[ωB97X-D3(BJ)] gas-phase ligand exchange Ir(Me-amd)(CO)2 + Al(CH3)3 → Ir(CH3)(CO)2 + Al(Me-amd)(CH3)2, Me-amd: N,N'-dimethylacetamidinate: distance between the Ir and N atoms of the reacting bond in the first reactant = 2.08 Å, Mayer bond index for the Ir-N bond that reacts in the first reactant = 1.02, Ir Hirshfeld charge (first reactant) = 0.06 e, bond distance d(Al–C) (reactant 2, reacting bond) = 1.96 Å, Al–C Mayer bond order in the second reactant (reacting bond) = 1.05, Hirshfeld partial charge on the Al atom of the second reactant = 0.59 e
[ωB97X-D3(BJ)] the gas-phase silylation Ir(Me-amd)(CO)2 + Si2H6 → Ir(SiH3)(CO)2 + SiH3N(C(CH3)(NCH3))(CH3), Me-amd: N,N'-dimethylacetamidinate: distance between the Ir and N atoms of the reacting bond in the first reactant = 2.08 Å, Mayer bond index for the Ir-N bond that reacts in the first reactant = 1.02, Ir Hirshfeld charge (first reactant) = 0.06 e, Si–Si distance of the second reactant's reacting bond = 2.33 Å, MBO of the reacting Si–Si bond in reactant 2 = 0.95, Hirshfeld partial charge on Si at the reaction site of the second reactant = 0.2 e